First-principles data

When a (112̄0)-oriented surface of K₂ClBr (R3̄m) (thickness t = 8.8 Å) is calculated with LDA, the calculated direct band gap is 4.074 eV.
When CdHg2S3 (P3m1) is calculated with PBEsol, the a-axis length is 4.153 Å and the lattice constant c is 10.16 Å.
When Nᵢ× in beta-Si₃N₄ (in the silicon-rich limit, using a cell of 28 atoms) is calculated with PBEsol, the formation enthalpy is 7.2 eV.
We ran PET-OMAD-S (machine-learned potential) on a (110)-oriented surface of Ru₂IrAg (Pmmm) (thickness t = 4.5 Å) and found that its surface energy per unit area is 2.0 J/m^2.
When AlGaN2 (R-3m) is calculated with LDA, the calculated largest energy gap near the Fermi level is 1.884 eV and the calculated highest occupied to lowest unoccupied eigenvalue gap is 1.884 eV.
When BiInO3 (Pnma) is calculated with PBE, the formation energy is -1.3 eV atom⁻¹.
When InGaS₂ (P6̄m2) is calculated with PBE+D3(BJ), the G_VRH is 18.07 GPa, the E_VRH is 45.48 GPa, the elastic modulus C11 is 87.85 GPa and the elastic modulus C12 is 26.10 GPa.
When ZrHfTi₂O₈ (C222) is calculated with MACE-MPA-0 (machine-learned potential), the enthalpy of mixing ΔH_mix from the C222 end members ZrTi₃O₈ and ZrHf₃O₈ is 12.97 meV/atom.